First-principles data

| Compound | Method | Remark | Rate per path of hopping along the step's foot (25 °C) [s⁻¹] | Rate per path of hopping along the step's foot (100 °C) [s⁻¹] | Rate per path of hopping along the step's foot (250 °C) [s⁻¹] | Rate per path of hopping along the step's foot (400 °C) [s⁻¹] |
|---|---|---|---|---|---|---|
| isolated Al atom adsorbed at the B-type ledge of Ru(0001) (triangular microfacet geometry) | transition-state theory on r²SCAN+rVV10 with PBEsol's prefactor | this method missed its lab check on barriers; the slab's magnetism may be an artefact | 3e+07 | 3.1e+08 | 4.4e+09 | 1.9e+10 |